[r²SCAN] interstitial Ag atom in amorphous hydrogenated silicon carbonitride, a-SiCN:H, containing 21 at.% H, q = -1, average of the lowest-energy sites of the cells (remark: this method missed its lab check; the glass is a bond-switching model; the guest binds to a flaw of the glass in some cells): d_min(Ag–X), X = any neighbouring atom = 1.95 Å